DFT results

amorphous InGaZnO4 of low density (5.24 g/cm³), Ga atom (neighbours O at 1.86, 1.88 and 1.88 Å; H at 1.57 Å; nearest metal Zn at 2.96 Å; 1.57 Å from the defect) at an O vacancy holding one H (charge 0; as H on metal; the missing O was bonded to 2 Ga and 2 Zn; nearest metals Ga at 1.7 Å, Zn at 2.5 Å, Ga at 2.9 Å, In at 3.3 Å and Zn at 3.5 Å) by HSE06 on r2SCAN geometries (remark: not checked against measurements; a learned potential made the glass; this method's Ga and In couplings were 30 to 70% too small in two measured radicals; the isotropic part lacks core polarization; this form is never the stable one in HSE06) -> isotropic ⁶⁹Ga hyperfine coupling 54.6 MHz, principal ⁶⁹Ga hyperfine value (smallest in size) 51.7 MHz, principal ⁶⁹Ga hyperfine value (middle in size) 51.9 MHz, principal ⁶⁹Ga hyperfine value (largest in size) 60.3 MHz